Computed values

Q: What does r2SCAN give for Ni3RuSc4 (P4/mmm, no. 123)?
A: The 450 nm reflectance is 38 %, the 550 nm reflectance is 35 %, the 633 nm reflectance is 44 % and the 650 nm reflectance is 46 %.